Simulation summary

At the DFT (r2SCAN) level, a CsCl-type RuAl bicrystal with Ti-for-Al substitution at its Σ5 (310)[001] symmetric tilt boundary (1.18 solute atoms per nm²) (remark: not checked against measurements; the solute's site lies off the boundary plane) shows a segregation energy from the same sort of site in bulk RuAl (negative if bound) (most stable site) of 0.12 eV.